amorphous SiO$_{2}$ surface bearing 4.1 OH groups per nm², Mo(CO)6 adsorbed on a full inhibitor layer of 1,3-dimethylimidazol-2-ylidene (bound by IMe + H* → C5H9N2*; 0.7 per nm²), 1.45 nm² cell by rev-vdW-DF2//r2SCAN+rVV10 (remark: not checked against measurements; one patch of a glass that a learned potential made; the slab has a lower form) → adsorption energy of the intact molecule, negative when bound -0.52 eV
bare Ru(0001), tetrakis(dimethylamido)hafnium adsorbed on a full inhibitor layer of ethanethiol (bound by EtSH → C2H5S* + ½ H2; 6.3 per nm²), less one molecule per cell,, 1.57 nm² cell by r2SCAN+rVV10 (remark: not checked against measurements) → adsorption energy of the intact molecule, negative when bound -0.66 eV
amorphous Si3N4 with 4.3 NH2 and 4.3 NH per nm², H2 adsorbed on a full inhibitor layer of hexafluoroacetylacetone (enol) (bound by Hhfac + NH2* → C5HO2F6* + NH3; 1.7 per nm²), 1.16 nm² cell by HSE06-D3(BJ)//r2SCAN+rVV10 (remark: r2SCAN+rVV10 missed its lab check on layers' densities and losses; one patch of a glass that a learned potential made; the slab has a lower form) → adsorption energy of the intact molecule, negative when bound -0.06 eV
bare W(110), (cyclopentadienyl)tris(dimethylamido)hafnium adsorbed on a full inhibitor layer of (dimethylamino)trimethylsilane (bound by SiMe3(NMe2) → SiC5H14N* + ½ H2; 2.0 per nm²), less one molecule per cell,, 1.48 nm² cell by optB88-vdW//r2SCAN+rVV10 (remark: not checked against measurements) → adsorption energy of the intact molecule, negative when bound -1.89 eV